Within DFT-r2SCAN, PtSc4Ge3 (Pmm2) is found to have a bulk modulus of 104 GPa.
InO (I4/mmm) was studied in r²SCAN+rVV10, where its bulk modulus equals 99 GPa.
Zr3MgO (Cmcm) was studied in DFT-r2SCAN, where its bulk modulus equals 109 GPa.
Within r²SCAN+D4, Y2Te5 (Cmcm) is found to have a bulk modulus of 47 GPa.